Calculated properties

| Compound | Space group | Case | Functional | Density of states within about 0.4 eV of the Fermi energy [states/eV per atom] |
|---|---|---|---|---|
| HfNb5C3N3 | P3m1 | neutral V_{C} (site 3 of 3), cell size N_atoms = 48 | GGA-PBEsol | 0.342 |
| Ti5Al2C2N | R-3m | Nb_{Ti} (next to 3 C), 1/20 substitution | HSE06 hybrid DFT | 0.287 |